DFT results

[r2SCAN+rVV10] SnSi5C2 in Pmm2, +5.4% shear strain between [010] and [100] (remark: doubtful): extinction coefficient k at 589 nm = 3.672
[DFT (r2SCAN)] Hg2ZnSeTe2 in P3m1, pressure: 2 GPa (remark: doubtful): extinction coefficient k at 589 nm = 0.933
[TM] Pb3CdSe4 in I4/mmm (remark: doubtful): extinction coefficient k at 589 nm = 2.546
[r2SCAN0] tetragonal bismuth titanate, pressure: 5 GPa: extinction coefficient k at 589 nm = 0.000
[DD-r2SCANH] SrBi2TiO6 in R3: extinction coefficient k at 589 nm = 0.000
[DFT (PBEsol)] Na2TaVS4 in P-62m (remark: doubtful: two programs disagree under PBEsol): extinction coefficient k at 589 nm = 1.990
[rev-vdW-DF2] Ti2WMoS8 in Pmm2 (remark: doubtful): extinction coefficient k at 589 nm = 0.647
[mBJ] Ca3In3Sn2VO14 in P321 (remark: doubtful): extinction coefficient k at 589 nm = 0.000
[DFT (r2SCAN)] Nb4O5 in P42/nmc (remark: doubtful: two programs disagree under PBEsol): extinction coefficient k at 589 nm = 1.232
[DFT (r2SCAN)] Hf2NbB4 in Immm (remark: doubtful: two programs disagree under PBEsol): extinction coefficient k at 589 nm = 3.110
[DFT (PBEsol)] Ta2WSi3C6 in P3m1 (remark: doubtful: two programs disagree under PBEsol): extinction coefficient k at 589 nm = 1.328
[DD-RSH-CAM] ZnO (zinc oxide) in F-43m, +2.25% shear, axes [110] and [001]: extinction coefficient k at 589 nm = 0.000, refractive index at 193 nm = 1.879, extinction coefficient k at 193 nm = 0.426 [measured: unstrained ZnO (wurtzite, P63mc): refractive index = 2.029 (300 K, one of two principal indices)]